Computed values

Crystal; Space group; Case; Theory; Remark; Gallium-69 hyperfine parameter along the principal axis of weakest coupling [MHz]; ⁶⁹Ga principal hyperfine coupling constant (second largest in magnitude) [MHz]; Principal value of A(⁶⁹Ga) with the greatest magnitude [MHz]
wurtzite GaN; P63mc; Fe interstitial, charge +1, spin 3/2, about C3v symmetry, nucleus: Ga with 4 N at 1.92 to 2.01 Å and 1 Fe at 2.53 Å, 2.53 Å from the atom with the most spin, mean of 3 alike; HSE06; the isotropic part lacks core polarization; -1.99; -2.65; -4.18
β-Ga2O3; -; Ti substitutional on Ga complexed with a Ga vacancy defect, charge 0, spin 1, on the Ga site with 4 O at a mean 1.84 Å and the Ga site with 4 O at a mean 1.84 Å, about C2h symmetry, nucleus: Ga with 6 O at 1.92 to 2.08 Å, 1.98 Å from the atom with the most spin, mean of 4 alike; HSE06; the isotropic part lacks core polarization; -42.3; -42.6; -43.1
InGaZnO4; P2/m; Sn substitutional on Ga complexed with a F interstitial, Ga and Zn ordered in rows, charge +1, spin 1/2, about Cs symmetry, nucleus: Ga with 5 O at 1.90 to 2.01 Å, 2.01 Å from the atom with the most spin; HSE06; the isotropic part lacks core polarization; -115; -118; -125
zinc-blende GaP; F-43m; native P interstitial, charge 0, spin 1/2, about Cs symmetry, nucleus: Ga with 4 P at 2.33 to 2.41 Å, 2.78 Å from the atom with the most spin, mean of 2 alike; HSE06; the isotropic part lacks core polarization; 6.86; 13.1; 18.5
zinc-blende GaAs; -; O substitutional on As complexed with a Ga vacancy defect, charge -1, spin 1/2, about Cs symmetry, nucleus: Ga with 4 As at 2.44 to 2.47 Å, 2.44 Å from the atom with the most spin, mean of 2 alike; HSE06; the isotropic part lacks core polarization; -30.9; -35.4; -37.4
wurtzite ZnO; P63mc; Ga substitutional on Zn complexed with a Zn vacancy defect, charge 0, spin 1/2, about C1 symmetry, nucleus: Ga with 4 O at 1.80 to 1.90 Å, part of the defect, 4.77 Å from the atom with the most spin; HSE06; the isotropic part lacks core polarization; -0.46; -0.88; -0.94